First-principles data

At the rev-vdW-DF2//r²SCAN+rVV10 level, the reaction Hf* + F* + CF3COOH(g) → Hf(CF3COO)* + HF(g) at a top Hf atom (originally bonded to 6 F) on HfF₄(100) facet (lateral cell area of 1.52 nm²) (remark: not checked against measurements) shows a ΔE_rxn for the ligand-uptake step of -0.02 eV. At the DD-PBE0 on HSE06 geometries level, P on Si's site in β-Si3N4 [P63/m] (charge 0, spin 1/2, about C1 symmetry, nucleus: Si with 4 N at 1.73 to 1.79 Å, 2.59 Å from the atom with the most spin) (remark: this charge is never the stable one; the isotropic part lacks core polarization) shows an isotropic hyperfine constant a(²⁹Si) of 1.08 MHz and a ²⁹Si dipolar hyperfine coupling T (A∥ = a_iso + 2T) of -8.42 MHz.